DFT results

Formula & System & Method & Remark & Result \\
\hline
Sb(NMe2)3 adsorbed on hydroxylated α-Al2O3(0001), with 15.3 bridging OH per nm² & coverage 0.73 per nm², intact & r2SCAN+rVV10 & - & shortest hydrogen bond donated by surface O-H groups, H···N distance 1.87 Å; largest change in Sb-N bond length on adsorption 0.037 Å; largest change in C-N bond length on adsorption 0.013 Å \\
MeSH adsorbed on Si(100)-(2×1), with one OH and one H on each dimer, and every OH on the same side of the row & coverage 0.85 per nm², intact & r2SCAN+rVV10 & - & shortest S-H···O hydrogen bond length, from adsorbate H to acceptor O 2.13 Å; largest change in S-H bond length on adsorption 0.005 Å; largest change in S-C bond length on adsorption 0.003 Å; largest change in C-H bond length on adsorption 0.002 Å \\
benzotriazole adsorbed on α-quartz SiO2(0001) with 9.7 geminal silanols per nm² & coverage 0.70 per nm², intact & r2SCAN+rVV10 & - & shortest hydrogen bond donated by surface O-H groups, H···N distance 1.79 Å; maximum change in N–N bond length upon adsorption -0.021 Å \\
Zr(NMe2)4 adsorbed on TiN(111), with a full layer of NH in the places of the next N & coverage 0.68 per nm², intact & r2SCAN+rVV10 & an idealized termination & N-H(surf)···N hydrogen bond length (shortest, H···N) 2.40 Å; largest change in Zr-N bond length on adsorption 0.013 Å \\
H₂O adsorbed on the (0001) face of β-Si₃N₄ carrying 6.0 × 10¹⁴ cm⁻² OH and 6.0 × 10¹⁴ cm⁻² NH & coverage 0.67 per nm², intact & r2SCAN+rVV10 & the surface is metastable, as it has a lower form & O-H(surf)···O hydrogen bond length (shortest, H···O) 1.76 Å; largest change in O-H bond length on adsorption 0.020 Å \\